Computed values

## V_P near the HfO₂/InP(001) interface with In termination, 2.0 Å into the InP from interface 2, the lower cation-terminated (001) face of InP against HfO2, at a site bonded to 4 In, Fermi level at the VBM of InP, against black P
HISS results
remark: one site in one model; includes a wider rearrangement of the stack; not checked against measurements
defect formation energy in charge state 0: 3.04 eV
defect formation energy in charge state -1: 4.49 eV

## Ni(CH2CHCH2)Cp adsorbed on Ni/Si-terminated NiSi(111) precovered with 3.5 CH3 per nm², 1.16 nm² cell
rev-vdW-DF2 results
remark: this method missed its lab check on clean surfaces
formation energy relative to gaseous Ni(CH2CHCH2)Cp: -1.15 eV
adsorption energy difference from the bare surface (positive if weaker): 0.78 eV

## SiH₂CH₃ adsorbate on the Si termination of CoSi₂(111) with an existing CH₂CHCH₂ adlayer (6.3 CH₂CHCH₂ nm⁻²), 1.12 nm² cell
r2SCAN+rVV10//rev-vdW-DF2 results
remark: the same calculation in rev-vdW-DF2 missed its lab check on clean surfaces; the surface itself rearranges; the layer rearranges into a higher form than its reference, and a lower one may exist; the search may have missed a lower arrangement of the layer
energy of formation from CH₄(g), SiH₄(g) and H₂(g): 0.80 eV
adsorption energy difference from the bare surface (positive if weaker): 1.55 eV

## oxygen interstitial close to the amorphous HfO₂/amorphous InGaZnO₄ interface, 3.2 Å into the amorphous HfO2 from interface 2, bonded to 1 Hf + 1 O at charge +2, bonded to 1 Ga + 2 In + 1 Zn at charge -2, Fermi level at the VBM of amorphous InGaZnO4, against O2 molecules
HISS results
remark: one site in one model; its depth differs with its charge; not checked against measurements
defect formation energy in charge state +1: -0.28 eV

## gallium vacancy near the interface of Al₂SiO₅ with the (0001) surface of GaN, 6.1 Å into the GaN from interface 1, the Ga face, (0001), of GaN against Al2SiO5, at a site bonded to 4 N, Fermi level at the VBM of GaN, against α-Ga
DFT (r2SCAN) results
remark: one site in one model; the defect moves or rebonds away from this site; not checked against measurements
defect formation energy in charge state +2: 7.41 eV

## OH/Ir(100)
RPBE//rev-vdW-DF2 results
remark: the same calculation in rev-vdW-DF2 missed its lab check
formation energy ΔEf with respect to gaseous H₂O and H₂: 0.09 eV

## NH₂NH on NH-precovered Mo(321) (12.6 NH/nm²), 1.11 nm² cell
optB88-vdW//rev-vdW-DF2 results
remark: the same calculation in rev-vdW-DF2 missed its lab check on clean surfaces
formation energy ΔEf with respect to gaseous NH₃ and H₂: 0.22 eV
adsorption energy difference from the bare surface (positive if weaker): 0.58 eV

## near-interface interstitial H atom in the SiO₂-on-GaN(1-100) stack, 1.3 Å into the GaN from interface 2, bonded to 1 N at charge +1, bonded to 3 Ga at charge -1, Fermi level at the VBM of GaN, against H2 molecules
HISS results
remark: one site in one model; not checked against measurements
defect formation energy in charge state +1: -1.51 eV

## CH3CC adsorbed on Al/Cu-terminated η2-CuAl(001) (axes b < c < a)
RPBE//rev-vdW-DF2 results
remark: the same calculation in rev-vdW-DF2 missed its lab check
formation energy ΔEf with respect to gaseous CH₄ and H₂: 4.52 eV

## interstitial O₂ in amorphous InGaZnO_x (In:Ga:Zn = 2:1:2), at a site beside a void where it rests at charge 0 as a triplet O2 molecule, with O bonded to no metal, and O bonded to no metal, Fermi level at the conduction band minimum, against O2 gas
HSE06 (relaxed in HSE06) results
remark: a learned potential made the glass; not checked against measurements, and a related check on crystals missed; without dispersion; one site in one model
formation energy in charge state -1: 0.87 eV
formation energy in charge state -2: -0.20 eV

## substitutional nitrogen (N_O) near the interface in an amorphous Al₂O₃-on-InGaZnO₄ stack, both layers amorphous, 0.6 Å into the amorphous InGaZnO4 from interface 2, at a site bonded to 1 Al + 1 Ga + 1 In, Fermi level at the VBM of amorphous InGaZnO4, against N2 molecules and O2 molecules
hybrid DFT (HSE06) results
remark: one site in one model; not checked against measurements
defect formation energy in charge state 0: 4.80 eV
defect formation energy in charge state -1: 7.06 eV

## substitutional indium (In_Hf) near the interface in an amorphous HfO₂-on-In₃GaZn₂O₈ stack, both layers amorphous, 0.0 Å into the amorphous In3GaZn2O8 from interface 1, at a site bonded to 6 O, Fermi level at the VBM of amorphous In3GaZn2O8, against tetragonal In and hcp Hf
DFT (r2SCAN) results
remark: one site in one model; not checked against measurements
defect formation energy in charge state +1: 6.81 eV
defect formation energy in charge state 0: 7.28 eV
defect formation energy in charge state -1: 7.28 eV

## substitutional indium (In_Si) near the interface in an amorphous SiO₂-on-InGaZnO₄ stack, both layers amorphous, 2.1 Å into the amorphous SiO2 from interface 2, at a site bonded to 4 O, Fermi level at the VBM of amorphous InGaZnO4, against tetragonal In and Si
HISS results
remark: one site in one model; includes a wider rearrangement of the stack; not converged with the cell's size; a hybrid's energy for a metal is a doubtful reference; not checked against measurements
defect formation energy in charge state +1: 4.09 eV
defect formation energy in charge state 0: 6.12 eV
defect formation energy in charge state -1: 7.39 eV

## nitrogen substituting for oxygen in amorphous gallium zinc oxide with Ga:Zn = 1:1, at an O site originally bonded to Ga at 1.85 Å, Ga at 1.86 Å, Ga at 1.87 Å, Fermi level at the conduction band minimum, against ½N2 and ½O2
DFT (r2SCAN) results
remark: a learned potential made the glass; not checked against measurements, and a related check on crystals missed; one site in one model
formation energy in charge state +1: 6.01 eV
formation energy in charge state -1: 3.78 eV

## H2O impurity (one molecule, intact or as two OH) in amorphous 1:4:1 In-Ga-Zn oxide, at a site beside a void where it rests at charge 0 as two hydroxyls, with O bonded to Zn at 2.01 Å, Zn at 2.08 Å, In at 2.17 Å, and O bonded to Ga at 1.98 Å, Ga at 1.98 Å, Fermi level at the conduction band minimum, against water vapour
DD-PBE0 results
remark: a learned potential made the glass; not checked against measurements, and a related check on crystals missed; without dispersion; one site in one model
formation energy in charge state 0: -0.18 eV

## SiCl₃/Si-covered δ-Ni₂Si(100) (b < a < c, Ni-terminated, 15.3 Si/nm²), 1.05 nm² cell
r2SCAN+rVV10//rev-vdW-DF2 results
remark: the same calculation in rev-vdW-DF2 missed its lab check on clean surfaces
energy of formation from HCl(g), SiH₄(g) and H₂(g): -3.28 eV
adsorption energy difference from the bare surface (positive if weaker): 0.95 eV

## SiI2CH3 adsorbed on Sc/Si-terminated ScSi(010) (axes c < a < b)
rev-vdW-DF2 results
remark: this method missed its lab check; some starts fell apart, so it may be short-lived
energy of formation from CH₄(g), SiH₄(g), HI(g) and H₂(g): -3.69 eV

## near-interface interstitial O atom in the Al₂O₃-on-GaN(0001) stack, 2.9 Å into the amorphous Al2O3 from interface 2, the N face, (000-1), of GaN against Al2O3, bonded to 2 Al + 1 O at charge 0, bonded to 4 Al at charge -2, Fermi level at the VBM of GaN, against O2 molecules
hybrid DFT (HSE06) results
remark: one site in one model; its depth differs with its charge; not checked against measurements
defect formation energy in charge state -1: 2.28 eV
defect formation energy in charge state -2: 3.03 eV

## an O vacancy in amorphous Sn-Zn oxide (Sn:Zn = 2:1), mean over sites, Fermi level at the conduction band minimum, against ½O2
HISS results
remark: a learned potential made the glass; not checked against measurements
formation energy in charge state +2: 3.44 eV

## F on O's site in amorphous Ga-Zn oxide (Ga:Zn = 1:2), at an O site originally bonded to Ga at 1.83 Å, Ga at 1.85 Å, Zn at 1.99 Å, Fermi level at the conduction band minimum, against ½F2 and ½O2
HSE06 (relaxed in HSE06) results
remark: a learned potential made the glass; not checked against measurements; one site in one model; includes a lasting rearrangement of the glass
formation energy in charge state +1: -0.12 eV

## Cu(P(CH3)3) adsorbed on Al/Cu-terminated θ-CuAl2(101)
RPBE//rev-vdW-DF2 results
remark: the same calculation in rev-vdW-DF2 missed its lab check
formation energy taking Cu(s), CH₄(g), PH₃(g) and H₂(g) as the reference states: 0.83 eV

## a Si vacancy near the interface of HfO2/SiO2 on Si(001), 1.7 Å into the Si from interface 1, the upper (001) face of Si against SiO2, at a site bonded to 4 Si, Fermi level at the VBM of Si, against Si
HISS results
remark: one site in one model; a nearby site is lower; a lower state of another sort isn't counted; the defect moves or rebonds away from this site; includes a wider rearrangement of the stack; not checked against measurements
defect formation energy in charge state +1: 3.22 eV

## Al(acac)Cl adsorbed on Al-terminated Ni2Al3(10-11), acac: acetylacetonate
RPBE//rev-vdW-DF2 results
remark: the same calculation in rev-vdW-DF2 missed its lab check
E_form (ref. Al(s), CH₄(g), H₂O(g), HCl(g), H₂(g)): 2.55 eV

## near-interfacial silicon vacancy in a SiO₂/Si₀.₅Ge₀.₅ heterostructure ((001) orientation, Si₀.₅Ge₀.₅ strained in plane to match silicon), 7.9 Å into the Si0.5Ge0.5 from interface 1, at a site bonded to 2 Ge + 2 Si, Fermi level at the VBM of Si0.5Ge0.5, against Si
DFT (r2SCAN) results
remark: one site in one model; the defect moves or rebonds away from this site; not checked against measurements
defect formation energy in charge state -3: 4.21 eV